Simulation summary

zinc-blende GaAs in F-43m, As on Ga's site next to Ga on As's site, charge +1, spin 1/2, about Cs symmetry, nucleus: As with 4 Ga at 2.45 to 2.46 Å, 3.97 Å from the atom with the most spin, mean of 2 alike; DD-PBE0 on HSE06 geometries (remark: probably depends on the cell's size; sensitive to the k-mesh; the isotropic part lacks core polarization); isotropic part of the ⁷⁵As hyperfine interaction 4.22 MHz; ⁷⁵As anisotropic hyperfine constant b (A∥ = a + 2b) 8.86 MHz
Cl substituting for Al at the Σ3 (112)[1-10] symmetric tilt grain boundary of L1₂ Al3Sc, solute coverage of 0.61 nm⁻²; LAK + Landauer transport (remark: the same calculation in r2SCAN missed its lab check on pure metals' clean boundaries; may not be converged); solute-induced increase in specific grain boundary resistance 0.15 fΩ m²; area-normalized resistance 1.92 fΩ m²; 1 − T̄ (T̄ = mean electron transmission probability) 51.9 %; G/A (Landauer) 0.2698 ×10¹⁵ S/m²